{"compound": "monoclinic hafnium(IV) oxide", "space_group": "P2₁/c", "system": "complex formed by a W substitutional on Hf and a S substitutional on O (W_Hf–S_O), charge +1, spin 1/2, on the O site with 4 Hf at a mean 2.20 Å, about C1 symmetry, nucleus: O with 1 W at 1.86 Å and 2 Hf at 2.12 to 2.21 Å, 1.86 Å from the atom with the most spin", "method": "r²SCAN on HSE06 geometries", "remark": "in a test radical the isotropic part was over 25% off the all-electron value", "isotropic ¹⁷O HFCC [MHz]": -1.55, "anisotropic ¹⁷O hyperfine coupling constant b (A∥ = a + 2b) [MHz]": -7.00}
{"compound": "alpha-quartz silicon(IV) oxide", "space_group": "P3₂21", "system": "complex formed by a Zr substitutional on Si and a C substitutional on O (Zr_Si–C_O), charge +1, spin 1/2, about C1 symmetry", "method": "DD-PBE0 on HSE06 geometries", "remark": "a lower, rearranged state exists", "total net spin on carbon atoms [electrons]": 0.66, "total net spin on oxygen atoms [electrons]": 0.23, "total net spin on silicon atoms [electrons]": 0.05, "total net spin on zirconium atoms [electrons]": 0.06}
{"compound": "the aqueous cleavage of the Si-H bond of Si(OH)-H on an edge of a ten-atom cage cut from silicon and capped with H, as on a (100) face (a cluster model of silicon) by NH2O⁻", "system": "3 further explicit waters, etchant at 1 mol/L, associative path", "method": "ωB97M-V/SMD//B3LYP-D4", "remark": "this method missed its lab check", "reactant complex (RC) electronic energy relative to infinitely separated reactants [kJ/mol]": -89.1, "ΔE_el(separated reactants → TS1, Si–O formation + H transfer) [kJ/mol]": -52.2, "ΔE_elec of the intermediate (adduct) vs. separated reactants [kJ/mol]": -88.4, "electronic energy of the second transition state relative to the separated reactants (Si-H breaks and 2 H transfers) [kJ/mol]": -24.0, "electronic energy of the product complex relative to the isolated reactants [kJ/mol]": -133.1}
{"compound": "H/4H-SiC(0001) (1 ML, Si on-top sites)", "system": "band of the symmetric N-C stretch of CH3 bonded to N (mixed with the rock of CH3 bonded to N; 3 modes per cell) at the reacting site after the step Si-H* + Hf(NMe2)4 → Si-Hf(NMe2)3* + HNMe2, 1.0 nm² cell", "method": "rev-vdW-DF2", "remark": "the product may have lower forms", "d_avg of the bonds involved in the stretching mode [Å]": 1.458}
{"compound": "Si(100)-(2×1) with one Si–OH and one Si–H on every dimer (same-side OH ordering along the row)", "system": "reaction O-H* + O-InMe2* → (O)2InMe* + CH4 (later ligand exchange; following O-H* + InMe3 → O-InMe2* + CH4; the grafted In is bonded to one O and one OH of the surface), 1.18 nm² cell", "method": "transition-state theory on HSE06-D3(BJ)//r²SCAN+rVV10 with a ωB97M-V cluster correction", "remark": "r2SCAN+rVV10 missed its lab check on barriers", "log₁₀[k(100 °C)/s⁻¹] for the barrier-crossing step": -3.2, "log₁₀[k(200 °C)/s⁻¹] for the barrier-crossing step": 0.1, "log₁₀[k(300 °C)/s⁻¹] for the barrier-crossing step": 2.3, "log₁₀[k(400 °C)/s⁻¹] for the barrier-crossing step": 3.8}
{"compound": "N2 adsorbed on Ru(0001) precovered with 9.8 CO per nm²", "system": "1.02 nm² cell", "method": "r²SCAN+rVV10//rev-vdW-DF2", "remark": "the same calculation in rev-vdW-DF2 missed its lab check on clean surfaces", "surface binding energy of the adsorbate, E_b (negative if bound) [eV]": -0.78, "coverage-induced change in adsorption energy from the clean surface (positive if weaker) [eV]": 0.06}
{"compound": "β-Si₃N₄(0001) slab terminated by 6.0 OH and 6.0 NH per square nanometer of surface", "system": "Cl atom (bonded to B; accepting 2 H bonds from O) of intact adsorbed BCl3, coverage 0.67 per nm²", "method": "r²SCAN on r²SCAN+rVV10 geometries", "remark": "the surface is metastable, as it has a lower form; a bond of the surface opens", "atoms-in-molecules (AIM) charge on Cl in the ground state [e]": -0.70, "final-state Bader charge of Cl, including the core-hole charge [e]": 0.03, "screening electrons gained by the adsorbate with the core hole (Bader count, which overstates charge transfer)": 0.15}
{"compound": "the reaction Al(acac)(CH3)2* → Al(acac)(CH3)* + CH3* on Mo(111)", "system": "acac: acetylacetonate", "method": "r²SCAN+rVV10//rev-vdW-DF2", "remark": "this method puts whole depositions too far uphill", "reaction energy for separately adsorbed reactants and products [eV]": -0.38}
{"compound": "fluorinated β-Ga₂O₃ (010) surface with an F coverage of 11.6 nm⁻²", "system": "ligand transfer F* + AlCl(CH3)2 → Cl* + AlF(CH3)2, which hands Cl to a top Ga atom (originally bonded to 3 F and 2 O), 1.37 nm² cell", "method": "RPBE//r²SCAN+rVV10", "remark": "not checked against measurements; the ligand ends on another atom; the surface is metastable, as it has a lower form", "ΔE from the most strongly bound state found to the isolated products [eV]": 1.04}